compound; space group; system; functional; remark; result; experiment
copper dibromide; C2/m, #12; biaxial ε∥ = +0.8%, (001) plane; GFN1-xTB (tight binding); doubtful: it relaxed to a cell whose proportions differ from the given one's by over 8%; "density of states within about 0.2 eV of the Fermi level 1.066 states/eV per atom; mean Fermi velocity 1.849 10⁵ m/s; energy relative to the unstrained cell 0.575 meV/atom; mean in-plane stress, positive in tension 0.584 GPa"; -
HfWO4; P4/mmm, #123; -; PBE; -; density of states within about 0.2 eV of the Fermi level 0.775 states/eV per atom; -
GaVCGe; R3m, #160; -; PBEsol; -; "density of states within about 0.2 eV of the Fermi level 0.706 states/eV per atom; mean Fermi velocity 2.783 10⁵ m/s; spin polarisation near the Fermi level 25.42 %; largest spin moment on one atom 0.360 μB"; -
ZrTa3Si4; Pmm2, #25; -; PBE; -; density of states within about 0.2 eV of the Fermi level 0.446 states/eV per atom; -
bcc beryllium; -; -; AM05; -; density of states within about 0.2 eV of the Fermi level 0.109 states/eV per atom; -
CoNi2Si6; Immm, #71; biaxial ε∥ = -1.5%, (001) plane; r2SCAN; -; density of states within about 0.2 eV of the Fermi level 0.119 states/eV per atom; -
HfNb3N4; Pmm2, #25; biaxial ε∥ = -0.75%, (010) plane; PBEsol; -; "density of states within about 0.2 eV of the Fermi level 0.358 states/eV per atom; energy relative to the unstrained cell 2.799 meV/atom; mean in-plane stress, positive in tension -5.382 GPa"; -
ZrWSi; Ima2; -; PBE; -; density of states within about 0.2 eV of the Fermi level 0.540 states/eV per atom; -
FeCo4; I4/mmm, #139; -; PBEsol; -; "density of states within about 0.2 eV of the Fermi level 0.966 states/eV per atom; spin polarisation near the Fermi level -58.97 %; largest spin moment on one atom 2.431 μB"; -
platinum; Fm-3m, #225; -; revTPSS; -; "density of states within about 0.2 eV of the Fermi level 1.764 states/eV per atom; mean Fermi velocity 4.288 10⁵ m/s; shear modulus (Hill average) 67.66 GPa; Young's modulus (Hill average) 188.4 GPa; elastic constant C11 357.3 GPa; elastic constant C12 257.8 GPa"; shear modulus = 61 GPa (fcc, commercial purity), Young's modulus = 170 GPa (polycrystal, wire), C11 = 347 GPa (fcc), C12 = 250.7 GPa (single crystal, 300 K)
In2GaSb3; P-3m1; -; r2SCAN; -; density of states within about 0.2 eV of the Fermi level 0.567 states/eV per atom; -
Ti4CN3; C2/m, #12; -; PBEsol; -; density of states within about 0.2 eV of the Fermi level 0.359 states/eV per atom; -
PtCoNi6; R-3m, #166; -; PBE; -; "density of states within about 0.2 eV of the Fermi level 1.478 states/eV per atom; spin polarisation near the Fermi level -61.40 %; largest spin moment on one atom 1.925 μB"; -
Hf4ZrCN4; R3m, #160; +2% equibiaxial strain in (0001), other strain components zero; PBE; -; "density of states within about 0.2 eV of the Fermi level 0.321 states/eV per atom; mean in-plane stress, positive in tension 11.14 GPa"; -
ZrTi3Si4; Pmm2, #25; -; r2SCAN; -; density of states within about 0.2 eV of the Fermi level 0.403 states/eV per atom; -
NbVNi6; C2/m, #12; -2% uniaxial strain parallel to [001]; PBE; -; density of states within about 0.2 eV of the Fermi level 0.536 states/eV per atom; -
Ta2N; P-3m1; -; PBE; -; "density of states within about 0.2 eV of the Fermi level 0.374 states/eV per atom; mean Fermi velocity 6.565 10⁵ m/s"; -
AlCu; P4/mmm, #123; -; r2SCAN; -; density of states within about 0.2 eV of the Fermi level 0.289 states/eV per atom; -
beta-molybdenum digermanide; I4/mmm, #139; biaxial ε∥ = +1%, (001) plane; revTPSS; -; "density of states within about 0.2 eV of the Fermi level 0.193 states/eV per atom; mean Fermi velocity 3.951 10⁵ m/s"; -
Hg2PbSe2Te; Immm, #71; -; PBEsol; -; density of states within about 0.2 eV of the Fermi level 0.328 states/eV per atom; -
Sr2Zr2Se3Te3; Amm2; -; LDA; -; density of states within about 0.2 eV of the Fermi level 0.211 states/eV per atom; -
IrNi2Si6; P-3m1, #164; -; PBE; -; density of states within about 0.2 eV of the Fermi level 0.277 states/eV per atom; -
ZrTiNbN3; P3m1, #156; [11-20]–[0001] shear strain: +5.4%; r2SCAN; -; density of states within about 0.2 eV of the Fermi level 0.386 states/eV per atom; -
B1 indium mononitride; -; -; BLYP; doubtful; density of states within about 0.2 eV of the Fermi level 0.089 states/eV per atom; -
AuO2; Cmcm; -; r2SCAN+rVV10; -; density of states within about 0.2 eV of the Fermi level 0.749 states/eV per atom; -
TmZrSb; I4/mmm, #139; +2.4% uniaxial strain parallel to [110]; PBEsol; -; "density of states within about 0.2 eV of the Fermi level 3.734 states/eV per atom; spin polarisation near the Fermi level -74.50 %; largest spin moment on one atom 1.285 μB; energy relative to the unstrained cell 4.008 meV/atom; uniaxial stress, positive in tension 2.649 GPa"; -
MnFe; Pm-3m; +1.5% uniaxial strain along [111]; PBEsol; -; "density of states within about 0.2 eV of the Fermi level 1.144 states/eV per atom; mean Fermi velocity 3.100 10⁵ m/s; spin polarisation near the Fermi level 49.78 %; largest spin moment on one atom 1.638 μB; energy relative to the unstrained cell 2.928 meV/atom; uniaxial stress, positive in tension 5.889 GPa"; -
Sr2TiVO6; P4/mmm; -; PBEsol; -; "density of states within about 0.2 eV of the Fermi level 0.257 states/eV per atom; spin polarisation near the Fermi level 34.97 %; largest spin moment on one atom 0.499 μB"; -
TaW4Mo3; Cmmm, #65; +2% [010] uniaxial strain, lateral dimensions fixed; PBEsol; -; "density of states within about 0.2 eV of the Fermi level 0.468 states/eV per atom; energy relative to the unstrained cell 8.584 meV/atom; uniaxial stress, positive in tension 8.895 GPa"; -
CoFe; P-6m2; -1.5% biaxial strain in the (0001) plane, other dimensions held; r2SCAN; -; "density of states within about 0.2 eV of the Fermi level 0.955 states/eV per atom; mean Fermi velocity 3.339 10⁵ m/s; spin polarisation near the Fermi level -73.46 %; largest spin moment on one atom 2.756 μB; energy relative to the unstrained cell 8.891 meV/atom; mean in-plane stress, positive in tension -8.337 GPa"; unstrained Fe0.5Co0.5 (B2, Pm-3m): ordered moment = 3 μB (for Fe, ordered alloy, approximate value, polarised neutron diffraction)
MnMoCN; P-6m2; +2.25% shear strain between [0001] and [1-100]; PBE; -; "density of states within about 0.2 eV of the Fermi level 0.650 states/eV per atom; spin polarisation near the Fermi level -9.92 %; largest spin moment on one atom 2.399 μB"; -
Mg7Ta; Fm-3m, #225; +3% uniaxial strain parallel to [001]; r2SCAN+rVV10; doubtful; density of states within about 0.2 eV of the Fermi level 0.347 states/eV per atom; -